## layered hexagonal GaN alloyed with In (33.3% of the cation sublattice), flat layers imposed, clamped to the wurtzite phase's (0001) plane at -1% biaxial strain, one quasi-random Ga32In16N48 cell
LDA results
remark: not checked against measurements
cell length a: 3.235 angstrom
unit-cell edge c: 5.413 angstrom

## polar orthorhombic (Pca21) ZrO2 with uncompensated vacancies on 1.56% of the O sites, (111) film at -2% biaxial strain, Zr32O63 cell
r2SCAN+rVV10 results
remark: not checked against measurements
cell length a: 5.220 angstrom
b: 5.025 angstrom
unit-cell edge c: 5.041 angstrom

## cubic zinc-blende AlN with 50% of the cations substituted by Cr, stress-free, one quasi-random Al24Cr24N48 cell
r2SCAN+rVV10 results
remark: not checked against measurements; an electronic state is unsure
cell length a: 4.414 angstrom

## zinc blende AlN with Mg on 12.5% of the cation sites and Sn on 12.5% of the cation sites, stress-free, one quasi-random Al36Mg6Sn6N48 cell
LDA results
remark: not checked against measurements
cell length a: 4.446 angstrom

## Nd-doped polar orthorhombic HfO2 (Pca2₁) with Nd on 6.25% of cation sites and charge-compensating vacancies on 1.56% of O sites, (001) film at +2% biaxial strain, one quasi-random Hf30Nd2O63 cell
PBEsol results
remark: not checked against measurements
cell length a: 5.359 angstrom
b: 5.142 angstrom
unit-cell edge c: 5.021 angstrom

## B3-type AlN:Si with cation-site occupancies of 12.5% Si and 4.17% compensating vacancies, stress-free, one quasi-random Al40Si6N48 cell
LDA results
remark: not checked against measurements
cell length a: 4.319 angstrom

## rutile TiO2 with 1 Al for Ti and 1 P for Ti in 8 formula units, lowest arrangement found, stress-free, space group P1, the ideal rutile cell's axes a ≤ b
r2SCAN+rVV10 results
remark: not checked against measurements
a-axis length: 4.553 angstrom
lattice constant b: 4.617 angstrom
cell parameter along the c axis: 2.932 angstrom
volume per formula unit: 30.80 Å³
maximum lattice angle deviation from 90°: 1.8 deg

## layered hexagonal GaN alloyed with Gd (33.3% of the cation sublattice), flat layers imposed, stress-free, one quasi-random Ga32Gd16N48 cell
PBEsol results
remark: not checked against measurements
cell length a: 3.557 angstrom
unit-cell edge c: 4.858 angstrom

## cubic rocksalt (B1) Ga0.75Sc0.25N with 33.3% aluminum substitution on the cation sublattice, stress-free, one quasi-random Ga20Al16Sc12N48 cell
r2SCAN results
cell length a: 4.245 angstrom

## Ca/Si co-substituted GaN in the layered hexagonal phase, kept flat, with cation-site fractions of 25% and 25%, respectively, stress-free, one quasi-random Ga24Ca12Si12N48 cell
PBEsol results
remark: not checked against measurements
cell length a: 3.429 angstrom
unit-cell edge c: 4.660 angstrom

## anti-CdI2-type dititanium oxide
r2SCAN results
cell length a: 2.952 angstrom
unit-cell edge length c: 4.811 angstrom
experiment: a = 2.959, c = 4.845 Å (hexagonal)

## perovskite compound KTaO3, (001) film at +3% biaxial strain, space group Amm2, pseudocubic axes a ≤ b
LDA results
remark: not checked against measurements
a-axis length: 4.076 angstrom
lattice constant b: 4.076 angstrom
cell parameter along the c axis: 3.901 angstrom
volume per formula unit: 64.81 Å³
average M–X–M angle between connected octahedra: 172.4 deg

## cubic zinc-blende GaN with 50% of the cations substituted by In, stress-free, one quasi-random Ga24In24N48 cell
r2SCAN results
remark: not checked against measurements
cell length a: 4.745 angstrom

## Y-doped polar orthorhombic Hf0.5Zr0.5O2 (Pca2₁) with Y on 6.25% of cation sites and charge-compensating vacancies on 1.56% of O sites, (001) film at -2% biaxial strain, one quasi-random Hf15Zr15Y2O63 cell
PBEsol results
remark: not checked against measurements
cell length a: 5.148 angstrom
b: 4.949 angstrom
unit-cell edge c: 5.156 angstrom

## rutile TiO2 with 1 Al for Ti and 1 interstitial H in 8 formula units, lowest arrangement found, (101) film clamped to the lattice of SnO2, space group P1, the ideal rutile cell's axes
LDA results
remark: not checked against measurements; for one orientation of the dopants
a-axis length: 4.793 angstrom
lattice constant b: 4.647 angstrom
cell parameter along the c axis: 2.889 angstrom
volume per formula unit: 32.09 Å³
maximum lattice angle deviation from 90°: 4.0 deg

## layered hexagonal GaN alloyed with Sc (25% of the cation sublattice), flat layers imposed, clamped to the wurtzite phase's (0001) plane at -3% biaxial strain, one quasi-random Ga36Sc12N48 cell
r2SCAN+rVV10 results
remark: not checked against measurements
cell length a: 3.169 angstrom
unit-cell edge c: 5.492 angstrom

## Hf2Ni2Sn [P4/mbm]
r2SCAN results
cell length a: 7.024 angstrom
unit-cell edge length c: 3.377 angstrom

## Ti-site-substituted SrTiO3 in the perovskite structure (1 Hf per 4 f.u.), (001) film at -1% biaxial strain, space group P1, pseudocubic axes a ≤ b
PBEsol results
remark: not checked against measurements; functionals give different space groups; for one orientation of the dopants
a-axis length: 3.902 angstrom
lattice constant b: 3.902 angstrom
cell parameter along the c axis: 4.000 angstrom
volume per formula unit: 60.91 Å³
average M–X–M angle between connected octahedra: 168.1 deg

## rutile cell of 16 TiO2 formula units with 2 Ti replaced with Al and 1 O atom removed, lowest arrangement found, (101) film strained 50% of the way to the lattice of MoO2, space group P1, the ideal rutile cell's axes
r2SCAN+rVV10 results
remark: not checked against measurements; the rutile cell can't hold a distortion that may lower it; for one orientation of the dopants
a-axis length: 4.589 angstrom
lattice constant b: 4.708 angstrom
cell parameter along the c axis: 2.925 angstrom
volume per formula unit: 31.58 Å³
maximum lattice angle deviation from 90°: 1.6 deg

## wurtzite AlN with Sc on 41.7% of the cation sites, with the dopants filling adjacent basal planes in turn, stress-free, Al28Sc20N48 cell
LDA results
cell length a: 3.247 angstrom
unit-cell edge c: 5.096 angstrom

## Mg2Cu [Fddd], axes a < b < c
r2SCAN results
cell length a: 5.229 angstrom
lattice constant b: 8.949 angstrom
unit-cell edge length c: 18.194 angstrom
experiment: a = 9.07 Å (oF48, on the paper's own axes)

## Ruddlesden-Popper Sr3Ti2O7 with 1 Ba for Sr in 2 formula units, stress-free, space group Cmmm, the ideal Ruddlesden-Popper cell's axes a ≤ b
PBEsol results
remark: not checked against measurements
a-axis length: 3.906 angstrom
lattice constant b: 3.906 angstrom
cell parameter along the c axis: 20.304 angstrom
volume per formula unit: 154.92 Å³
average M–X–M angle between connected octahedra: 178.9 deg

## wurtzite ZnO containing 25 at.% cadmium relative to total cations, (0001) film at -2% biaxial strain, one quasi-random Zn36Cd12O48 cell
PBEsol results
remark: not checked against measurements
cell length a: 3.254 angstrom
unit-cell edge c: 5.444 angstrom

## wurtzite ZnO co-doped with Li (16.7% of cation sites) and In (16.7% of cation sites), stress-free, one quasi-random Zn32Li8In8O48 cell
r2SCAN+rVV10 results
remark: not checked against measurements
cell length a: 3.285 angstrom
unit-cell edge c: 5.126 angstrom

## Si-doped polar orthorhombic (Pca2_1) Hf0.5Zr0.5O2 with Si on 3.12% of the cation sites and uncompensated vacancies on 1.56% of the O sites, stress-free, one quasi-random Zr16Hf15SiO63 cell
r2SCAN results
remark: not checked against measurements
cell length a: 5.274 angstrom
b: 5.042 angstrom
unit-cell edge c: 5.084 angstrom

## wurtzite AlN containing 33.3 at.% scandium relative to total cations, (0001) film at 0% biaxial strain, one quasi-random Al32Sc16N48 cell
LDA results
remark: not checked against measurements
cell length a: 3.246 angstrom
unit-cell edge c: 4.918 angstrom

## LuRe2 [P63/mmc]
r2SCAN results
cell length a: 5.339 angstrom
unit-cell edge length c: 8.703 angstrom
experiment: a = 5.335, c = 8.717 Å (MgZn2 type (C14))

## rutile TiO2 with 2 Y for Ti and 1 O vacancy in 8 formula units, lowest arrangement found, (110) film at +2% biaxial strain, space group Imm2, the ideal rutile cell's axes a ≤ b
r2SCAN+rVV10 results
remark: not checked against measurements; for one orientation of the dopants
a-axis length: 4.751 angstrom
lattice constant b: 4.751 angstrom
cell parameter along the c axis: 3.205 angstrom
volume per formula unit: 36.08 Å³
maximum lattice angle deviation from 90°: 4.1 deg

## TiO2 with a rutile-type crystal structure, (110) film strained 50% of the way to the lattice of MoO2, space group Imma, the ideal rutile cell's axes a ≤ b
r2SCAN+rVV10 results
remark: not checked against measurements
a-axis length: 4.666 angstrom
lattice constant b: 4.666 angstrom
cell parameter along the c axis: 2.866 angstrom
volume per formula unit: 31.19 Å³
maximum lattice angle deviation from 90°: 1.2 deg

## cubic zinc-blende AlN with 8.33% of the cations substituted by Dy, stress-free, one quasi-random Al44Dy4N48 cell
PBEsol results
remark: not checked against measurements
cell length a: 4.447 angstrom

## wurtzite AlN with Zn on 25% of the cation sites and Ti on 25% of the cation sites, stress-free, one quasi-random Al24Zn12Ti12N48 cell
HSE06 results
remark: not checked against measurements
cell length a: 3.197 angstrom
unit-cell edge c: 5.063 angstrom

## O-deficient orthorhombic Pca2_1 HfO2 with uncompensated vacancies on 1.56% of the O sites, (111) film at 0% biaxial strain, Hf32O63 cell
r2SCAN results
remark: not checked against measurements
cell length a: 5.242 angstrom
b: 5.030 angstrom
unit-cell edge c: 5.052 angstrom